{"formula": "elementary step Si2Cl6_ad → 2 SiCl3_ad on Si-terminated Mo5Si3(110)", "xc": "harmonic transition-state theory on rev-vdW-DF2", "remark": "this method missed its lab check on barriers; the path may rise further; a lower path, on which other bonds change too, may exist; only an estimate, as no saddle converged", "log₁₀ of the forward rate constant kf (s⁻¹) at 200 °C": 5.1, "log₁₀ of the forward rate constant kf (s⁻¹) at 300 °C": 6.2, "log₁₀ of the forward rate constant kf (s⁻¹) at 400 °C": 7.0, "log10 kb (s⁻¹ per site, unit coverages) at 300 °C": -9.3, "log10 of the reactive sticking probability at 300 °C": -6.5}
{"formula": "amorphous In-Ga mixed oxide with a molar In-to-Ga ratio of 1:1", "case": "In atom (neighbours O at 2.02, 2.05, 2.17, 2.28 and 2.49 Å; nearest metal Ga at 3.18 Å; 1.97 Å from the defect) at an O vacancy (charge +1; the missing O was bonded to 3 In; nearest metals In at 2.0 Å, In at 2.1 Å, In at 2.5 Å, Ga at 3.4 Å and In at 3.4 Å)", "xc": "r2SCAN", "remark": "not checked against measurements; a learned potential made the glass; this method's Ga and In couplings were 30 to 70% too small in two measured radicals; the isotropic part lacks core polarization; this form is never the stable one in HSE06", "isotropic ¹¹⁵In HFCC [MHz]": 515, "principal value of A(¹¹⁵In) with the smallest magnitude [MHz]": 481, "intermediate-magnitude principal value of the ¹¹⁵In hyperfine tensor [MHz]": 490, "largest-magnitude principal value of the ¹¹⁵In hyperfine tensor [MHz]": 576}
{"formula": "Si substituting for Al at the Σ11 (113)[1-10] symmetric tilt grain boundary in L12 Al3Sc", "case": "most stable site, one solute atom per 1.11 nm²", "xc": "r2SCAN", "shortest Si–Al interatomic distance involving the solute [angstrom]": 2.79, "shortest Si–Sc interatomic distance involving the solute [angstrom]": 2.79, "Bader charge of solute Si [e]": -1.69, "Voronoi polyhedral volume of the Si solute atom [Å3]": 17.2}
{"formula": "Ag", "sg": "Fm-3m", "case": "freestanding [110]-oriented nanowire, 1.51 nm in diameter,, periodic cell of 30 atoms, current parallel to the wire at 300 K, weighted by atomic-sphere projections", "xc": "r2SCAN", "relative contribution of under-coordinated atoms to the ballistic conductance [%]": 53.0}